r2SCAN+rVV10 gives CsAgNpS3 (space group Cmcm) a Pugh ratio (K/G) of 1.56, a P-wave velocity V_P of 3.40 km/s, a shear wave velocity of 2.00 km/s, a Debye velocity of 2.21 km/s, a Debye temperature of 220 K and a minimum lattice thermal conductivity of 0.46 W m⁻¹ K⁻¹.

r2SCAN predicts that Al3Ti3V2 (space group Immm, #71) (remark: metallic, and in good metals electrons carry most of the heat) has a Pugh ratio (K/G) of 2.32, a P-wave velocity V_P of 6.55 km/s, a shear wave velocity of 3.43 km/s, a Debye velocity of 3.83 km/s, a Debye temperature of 457 K and a minimum lattice thermal conductivity of 1.2 W m⁻¹ K⁻¹.

r2SCAN+rVV10 predicts that CaNbRh (space group P4/nmm) (remark: metallic, and in good metals electrons carry most of the heat) has a Pugh ratio (K/G) of 2.34, a P-wave velocity V_P of 4.33 km/s, a shear wave velocity of 2.26 km/s, a Debye velocity of 2.53 km/s, a Debye temperature of 272 K and a minimum lattice thermal conductivity of 0.64 W m⁻¹ K⁻¹.

r2SCAN gives Au2Pd5Sn (space group I4/mmm, #139) (remark: metallic, and in good metals electrons carry most of the heat) a Pugh ratio (K/G) of 3.47, a P-wave velocity V_P of 4.15 km/s, a shear wave velocity of 1.89 km/s, a Debye velocity of 2.13 km/s, a Debye temperature of 252 K and a minimum lattice thermal conductivity of 0.69 W m⁻¹ K⁻¹.

r2SCAN+rVV10 gives C12H19NNiSi (space group P-1, #2) a Pugh ratio (K/G) of 1.89, a P-wave velocity V_P of 3.63 km/s, a shear wave velocity of 2.02 km/s, a Debye velocity of 2.25 km/s, a Debye temperature of 321 K and a minimum lattice thermal conductivity of 0.98 W m⁻¹ K⁻¹.

r2SCAN gives AlMnRuV (space group F-43m, #216) (remark: metallic, and in good metals electrons carry most of the heat) a Pugh ratio (K/G) of 1.51, a P-wave velocity V_P of 6.35 km/s, a shear wave velocity of 3.76 km/s, a Debye velocity of 4.17 km/s, a Debye temperature of 529 K and a minimum lattice thermal conductivity of 1.4 W m⁻¹ K⁻¹.

r2SCAN gives Ba2Au4ZnGe3 (space group P-4m2) (remark: metallic, and in good metals electrons carry most of the heat) a Pugh ratio (K/G) of 2.60, a P-wave velocity V_P of 3.34 km/s, a shear wave velocity of 1.69 km/s, a Debye velocity of 1.89 km/s, a Debye temperature of 199 K and a minimum lattice thermal conductivity of 0.47 W m⁻¹ K⁻¹.

r2SCAN+U predicts that O4TiV2 (space group Fd-3m, #227) has a Pugh ratio (K/G) of 2.68, a P-wave velocity V_P of 7.69 km/s, a shear wave velocity of 3.84 km/s, a Debye velocity of 4.31 km/s, a Debye temperature of 576 K and a minimum lattice thermal conductivity of 1.7 W m⁻¹ K⁻¹.

r2SCAN+U predicts that Mg14NiMnO16 (space group P4/mmm) has a Pugh ratio (K/G) of 1.33, a P-wave velocity V_P of 9.28 km/s, a shear wave velocity of 5.69 km/s, a Debye velocity of 6.28 km/s, a Debye temperature of 886 K and a minimum lattice thermal conductivity of 2.6 W m⁻¹ K⁻¹.

r2SCAN predicts that Al3HfSc4 (space group P4/mmm, #123) (remark: metallic, and in good metals electrons carry most of the heat) has a Pugh ratio (K/G) of 1.77, a P-wave velocity V_P of 5.65 km/s, a shear wave velocity of 3.21 km/s, a Debye velocity of 3.56 km/s, a Debye temperature of 389 K and a minimum lattice thermal conductivity of 0.90 W m⁻¹ K⁻¹.

r2SCAN+rVV10 predicts that AgAs2Cs4Cu (space group C2/m, #12) has a Pugh ratio (K/G) of 3.07, a P-wave velocity V_P of 2.40 km/s, a shear wave velocity of 1.14 km/s, a Debye velocity of 1.28 km/s, a Debye temperature of 117 K and a minimum lattice thermal conductivity of 0.25 W m⁻¹ K⁻¹.

r2SCAN gives C-type RhP3O9 (space group Cc) a Pugh ratio (K/G) of 1.41, a P-wave velocity V_P of 6.01 km/s, a shear wave velocity of 3.63 km/s, a Debye velocity of 4.01 km/s, a Debye temperature of 522 K and a minimum lattice thermal conductivity of 1.4 W m⁻¹ K⁻¹.